First-principles data

orthorhombic Pca2_1 HfO₂ doped with Si on 6.25% of the cation sites, with uncompensated vacancies on 3.12% of the O sites, stress-free, one quasi-random Hf30Si2O62 cell, uniform polarization reversal with oxygen crossing the cation planes, through Pbcm by r2SCAN+rVV10 → average volume per cation in the transition-state structure 31.95 Å^3, calculated energy band gap (at the transition state) 1.19 eV